Calculated properties

At the GFN1-xTB (tight binding) level, ordered Sn0.125Si0.875C (P3m1) shows a volume per atom of 11.5 Å^3/atom. According to mBJ, NbScSr2O6 (P4/mmm) (remark: doubtful) has a directional harmonic mean hole mass ⟨1/mh*⟩⁻¹ of 1.753 m0.